First-principles data

| formula | symmetry | functional | remark | result |
|---|---|---|---|---|
| perovskite NdO3Rh | - | DFT-r2SCAN | 4f moments left out | net magnetization 0.0 μB/atom |
| CsCl-type AgLa | Pm-3m, no. 221 | DFT-PBE | - | calculated density 7.29 g/cc; formation energy ΔEcp relative to the most competing phases 9 meV per atom; cohesive energy Ec 3.65 eV/atom; DOS at EF 1.03 per eV per atom |
| AlHf2Re | Fm-3m, no. 225 | r2SCAN+rVV10 | - | ΔHf -0.4 eV/atom |
| CIr3Mg2Rh3 | R3m, no. 160 | DFT-r2SCAN | - | calculated density 12.80 g/cc; formation energy ΔEcp relative to the most competing phases 22 meV per atom; cohesive energy Ec 5.67 eV/atom; DOS at EF 0.54 per eV per atom |